## W2AlN in P63/mmc, (10-10) surface, 9.8 Å film
DFT (PBEsol) results
remark: doubtful: it includes the strain energy of another functional's geometry
surface energy: 2.59 J/m²

## FeB-type hafnium monosilicide, neutral interstitial Si, 32-site supercell, μ_Hf at the Hf-rich limit
DFT (LDA) results
remark: doubtful: it includes the strain energy of another functional's geometry
defect formation enthalpy ΔHf: 5.58 eV

## MgZnSe2 in P3m1, Cd substituting for Zn, 1 in 9
DFT (PBEsol) results
substitutional energy: 0.12 eV

## InGaAlAs3 in P63mc, (10-10) surface, 7.1 Å film
HSE06@PBE results
theoretical direct gap Eg,dir: 1.653 eV

## Ca2 Cl1 Sb1 in P3m1, No. 156
HSE06@PBE results
theoretical direct gap Eg,dir: 1.935 eV

## Al1 B3 P2 Sb2 in Cmm2, No. 35
optB88-vdW results
density of states N(E) averaged over approximately EF ± 0.4 eV: 0.040 states/eV per atom

## Ni1 Zn1, film with its surfaces parallel to the (110) planes, slab thickness of about 12 Å
DFT (LDA) results
vacuum work function: 4.16 eV

## Ga2Al3As2Sb3 in Cm, (010) surface, 4.3 Å film
PW91 results
remark: doubtful: it includes the strain energy of another functional's geometry
surface energy: 0.47 J/m²